First-principles data

bare tetragonal W2N(001), of the β-Mo2N type, recoil ejection of N from the surface, kick along the outward normal to the N atom, which has 5 N-W bonds to the surface and is outermost, 1.46 nm² cell at 0 K, one trajectory after a recoil of 8.519 eV by r2SCAN molecular dynamics => height of the N atom above its initial position at 5.07 fs 0.54 angstrom, height of the N atom above its initial position at 10.66 fs 1.07 angstrom, height of the N atom above its initial position at 16.23 fs 1.51 angstrom, height of the N atom above its initial position at 25.42 fs 2.03 angstrom, height of the N atom above its initial position at 39.46 fs 2.55 angstrom, height of the N atom above its initial position at 59.11 fs 3.07 angstrom